Computed values

According to HSE06+D3(BJ), monoclinic HfMoS4 [No. 6] has a density of states within about 0.2 eV of the Fermi level of 0.162 states/eV per atom, a shear modulus (Hill average) of 36.97 GPa, a Young's modulus (Hill average) of 91.47 GPa and a Poisson's ratio (Hill average) of 0.237.